crystal, space group, case, theory, result, observed
InMgSb, R3m, -2.4% biaxial strain in the (0001) plane, PET-OMat-S (machine-learned potential), E(ε) − E(0) 4.764 meV per atom; mean biaxial stress (tension positive) -1.120 GPa, -
t-hafnia, -, -1.6% uniaxial strain along [110], GLLB-SC, calculated VBM–CBM gap 7.8 eV, unstrained HfO2 (phase not stated): band gap 5.8 eV